{"compound": "cubic barium calcium tungsten oxide", "space_group": "Fm-3m, no. 225", "method": "r²SCAN", "bulk modulus [GPa]": 125}
{"compound": "Y2Co5B4", "space_group": "Fmmm", "method": "r²SCAN", "bulk modulus [GPa]": 192}
{"compound": "rhombohedral Ga2SnBr6", "space_group": "R3, no. 146", "method": "r2SCAN+rVV10", "bulk modulus [GPa]": 11}
{"compound": "orthorhombic MnV2O5", "space_group": "Cmcm, no. 63", "method": "r2SCAN+rVV10", "bulk modulus [GPa]": 176}